Computed values

Rh in Fm-3m, F on Rh's site by PBEsol (remark: not checked against measurements) => defect formation energy relative to the lowest-energy F site 0.00 eV
an O vacancy near the interface of amorphous HfO2 on amorphous In3GaZn2O8, 4.3 Å into the amorphous HfO2 from interface 2, at a site bonded to 3 Hf by HSE06 (remark: one site in one model; one charge is only metastable; a lower structure may be missing; this method missed its lab check) => +2/0 trap level above the valence band edge of amorphous In<sub>3</sub>GaZn<sub>2</sub>O<sub>8</sub> 4.38 eV, E<sub>c</sub> − E(+2/0), amorphous In<sub>3</sub>GaZn<sub>2</sub>O<sub>8</sub> -2.12 eV, +2/0 trap level above the valence band edge of amorphous HfO<sub>2</sub> 4.30 eV, E<sub>c</sub> − E(+2/0), amorphous HfO<sub>2</sub> 1.25 eV
α-Al<sub>2</sub>O<sub>3</sub> in R-3c, No. 167, Fe<sub>i</sub>, charge +3, spin 1/2, about Ci symmetry, nucleus: Al with 6 O at 1.80 to 1.97 Å and 1 Fe at 2.27 Å, 2.27 Å from the atom with the most spin, mean of 2 alike by PBEsol on HSE06 geometries => ²⁷Al quadrupolar coupling constant -2.15 MHz, atomic spin population (Voronoi partitioning) -0.002 electrons
V_O defect in amorphous In-Zn oxide, In/Zn = 1/1, electron chemical potential at the CBM, ½O<sub>2</sub> as the reservoir by HSE06 (relaxed in HSE06) (remark: a learned potential made the glass; not checked against measurements) => site-to-site standard deviation of the formation energy in charge state +2 0.65 eV
chlorine incorporated in place of oxygen in an amorphous oxide of In, Ga and Zn in the atomic ratio 5:1:3, site-averaged value by DD-PBE0 (remark: a learned potential made the glass; not checked against measurements; the sites that gave a value needn't be typical) => ΔE for filling V_O with ½Cl<sub>2</sub> (q = 0 → +1, E<sub>F</sub> = E<sub>CBM</sub>, negative if favorable) -1.11 eV, ΔE for filling V_O with ½Cl<sub>2</sub> (q = +2 → +1, E<sub>F</sub> = E<sub>CBM</sub>, negative if favorable) -1.27 eV
C<sub>2</sub>H<sub>6</sub>* → 2 CH<sub>3</sub>* on the Si-terminated PtSi(011) surface (b < a < c) by optB88-vdW//rev-vdW-DF2 (remark: the same calculation in rev-vdW-DF2 missed its lab check) => activation energy from the adsorbed reactant 1.96 eV, apparent activation energy relative to the gas-phase reactant 1.65 eV
isolated Mo adatom on Mo(110) with 0.25 ML of Ir substituted into the surface layer by r2SCAN+rVV10 (remark: the added element's arrangement is assumed) => d<sub>min</sub>(adatom–Ir) at the lowest-energy adsorption site 2.42 angstrom, z<sub>ad</sub> − z<sub>top</sub>(clean) at the lowest-energy site 1.54 angstrom, net Bader charge at the lowest-energy adsorption site 0.13 e, magnitude of the adatom's Hirshfeld magnetic moment (spin only) at the lowest-energy site 0.00 μB
isolated neutral F–Na diatomic system, CM-frame energies, classical scattering off the repulsive wall of the lowest electronic state found by scalar-relativistic ωB97M-V (remark: not checked against measurements) => diffusion cross section at 100 eV 1.89 Å², diffusion cross section at 300 eV 0.931 Å², diffusion cross section at 1000 eV 0.407 Å², diffusion cross section at 3000 eV 0.156 Å²
amorphous 3:1:1 indium-gallium-zinc oxide, O atom (bonded to 2 In and 1 Ga; 2.29 Å from the defect) at an O vacancy holding two H (charge +2; as one H on metal and a hydroxyl; the missing O was bonded to 2 In and 2 Zn; nearest metals In at 2.0 Å, Zn at 2.2 Å, In at 2.4 Å, Zn at 2.7 Å and Zn at 3.1 Å) by r2SCAN (remark: not checked against measurements; a learned potential made the glass; without the cell's charged background, about 0.2 eV higher per unit of positive charge; with the core hole its sign may differ) => initial-state contribution to the O 1s binding energy shift from the average over O atoms in the defect-free film 0.04 eV, O 1s binding energy shift without final-state effects, relative to the same atom in the absence of the defect 0.07 eV
the gas-phase oxygen transfer WO2Cl2 + CO → WOCl2 + CO2 by r2SCAN-D4//ωB97X-D3(BJ) (remark: the same calculation in ωB97M-V missed its lab check on activation energies; the saddle lies below the separated products; strong spin-orbit coupling is left out) => activation enthalpy ΔH‡ at 298 K for the singlet pathway from isolated reactants 75.0 kJ mol⁻¹
MeSH adsorbed on bare cubic TaN(100), distorted, coverage 0.65 per nm², intact by vdW-DF2 (remark: the thin slab distorts; the surface is metastable, as it has a lower form) => length of the shortest adsorbate-to-surface S-Ta bond 2.73 angstrom
amorphous HfO<sub>2</sub> with 6.7 OH per 100 Å² of surface, reaction O-H* + GeH4 → O-GeH3* + H2, 1.19 nm² supercell by ωB97M-V//r2SCAN+rVV10 (remark: not checked against measurements; one patch of a glass that a learned potential made) => reaction energy with the products still adsorbed, referenced to the separated reactants 0.11 eV, overall reaction energy, separated reactants to separated products 0.23 eV, gaseous product desorption energy 0.12 eV
clean Si(111)-2×2 with adatoms, band of the symmetric Sn-H stretch of SnH3 bonded to Si (one mode per cell) at the reacting site after the step SnH4(g) → SnH3* + H* (at an adatom and the nearest rest atom (bare Si and bare Si)), cell area 1.5 nm² by r2SCAN+rVV10 (remark: not checked against measurements; this method's intensities are noisy on Si and Ge, and weak ones by twofold or more; the product may have lower forms) => IR band intensity per simulation cell (electric field along the surface normal) 46 km/mol
a-Si<sub>3</sub>N<sub>4</sub> slab terminated by NH<sub>2</sub> (4.3 nm⁻²) and NH (4.3 nm⁻²), reaction N-H* + HfCp2Me2 → N-Hf(C5H5)Me2* + CpH (HfCp2Me2 = bis(cyclopentadienyl)dimethylhafnium), 1.16 nm² supercell by HSE06-D3(BJ)//r2SCAN+rVV10 (remark: r2SCAN+rVV10 missed its lab check on barriers; an approximate top, which may be no true saddle; its edge-sharing tetrahedra may be unusually reactive; one patch of a glass that a learned potential made; the slab has a lower form) => activation barrier relative to the adsorbed state 1.96 eV, apparent activation energy relative to the separated reactants 0.98 eV
gas-phase dissociation nPrNH2 → NH2CH2CH2 + CH3, parent molecule: propylamine by ωB97M-V//ωB97X-D3(BJ) (remark: not checked against measurements) => 0 K bond dissociation energy 3.79 eV
MgO in Fm-3m, No. 225, magnesium recoil atom, individual trajectory, 184-atom cell, T = 0 K, struck atom bound to 6 O atoms and given 117 eV of kinetic energy, directed about 3° from [100] and 3° from the direction of a bonding partner, O atom 2.1 Å forward along the recoil axis at a lateral offset of 0.1 Å by r2SCAN molecular dynamics => PKA displacement magnitude Δr(t = 384.12 fs) 4.08 angstrom